First-principles data

Task: estimate the HSE (25% exact exchange in Si, 33% in Ge) defect energies with mass action result for Ge grown at 820 °C and doped with Ga to 10^19.8 cm⁻³ (remark: an upper limit).
Answer: log₁₀ of the charge carried by compensating defects in e per cm³ 12

Task: estimate the r2SCAN+rVV10 result for In2 S4 Zn1 (I4̄, No. 82).
Answer: total magnetic moment per atom 0.00 μB/atom